crystal, symmetry, case, functional, formation energy [eV atom⁻¹], lab value
MnCl2, I-42d, -, r2SCAN+U+rVV10, -1.5, "MnCl2 (scacchite, R-3m): formation enthalpy -481.3 kJ/mol (298.15 K)"
SrPtSb, P-6m2, -, r2SCAN, -1.1, -
B2SeS2, P1, -, r2SCAN+rVV10, -0.3, -
LiCuTiBr6, P1, -, r2SCAN+rVV10, -1.2, -
SbBrF2, I-4, -, r2SCAN+D4, -1.8, -
K9I8, P-3m1, -, r2SCAN+rVV10, -1.6, -
Cl2O4, P212121, -, HSE06+D3, 0.2, -
B4Se3S3I2, P63/m, without spin polarization, r2SCAN+rVV10, -0.2, -
Mg3Hf2Ta2S8, P2/m, -, PBEsol, -1.3, -
HgFe2Se4, Pc, -, r2SCAN+rVV10, -0.3, -
LaBiNi2O6, R3, -, r2SCAN, -1.8, -
SrAlSi2, P-3m1, -, r2SCAN, -0.4, -